First-principles data

compound  symmetry  theory  result
Na3Y(BO3)2  P21/c  DFT-r2SCAN  conduction-band effective mass at 20° from the a axis 0.51 m₀; conduction-band effective mass along b 0.59 m₀; effective mass of electrons at an angle of 16° to [101] 0.61 m₀
HfVSi2O7  No. 5  r2SCAN+U  conduction-band effective mass at 18° from the a axis 0.77 m₀; electron effective mass at 18° from the normal to the ab plane 0.98 m₀; conduction-band effective mass along b 1.0 m₀
Li3Ce2NpSe6  C2/m  DFT-r2SCAN  effective mass of electrons at an angle of 13° to [101] 1.0 m₀; conduction-band effective mass along b 1.3 m₀; effective mass of electrons at an angle of 10° to [10−1] 1.4 m₀
barium dichloride  No. 189  r2SCAN+rVV10  ab-plane effective electron mass 0.68 m₀; effective electron mass in the c direction 0.50 m₀